Calculated properties

Formula & System & Theory & Remark & O K-edge XANES onset energy at σ = 0.25 Mb [eV] & Center of gravity of the O K-edge absorption from 528 to 548 eV [eV] & O K-edge XAS peak position (1st of 3 peaks) [eV] & Energy of the 2nd of 3 peaks in the O K-edge XANES [eV] & O K-edge XANES peak position (peak 3 of 3) [eV] \\
\hline
amorphous InGaZnO4 of low density (4.75 g/cm³) & O atom (neighbours Ga at 2.01 Å (which has 4 O), Zn at 2.05 Å (4 O), Zn at 2.06 Å (4 O), In at 2.23 Å (6 O); 2.28 Å from the defect) at an O vacancy (charge +2; the missing O was bonded to 2 Ga and 2 Zn; nearest metals Ga at 1.7 Å, Zn at 2.1 Å, Ga at 2.5 Å, Zn at 2.7 Å and Ga at 3.1 Å), 1 eV broadening, energy scale calibrated to ZnO's measured peak & LAK with a full core hole on r2SCAN geometries & such values missed their lab check; a learned potential made the glass; includes a lasting rearrangement of the glass & 531.77 & 538.03 & 533.0 & 535.9 & 542.8 \\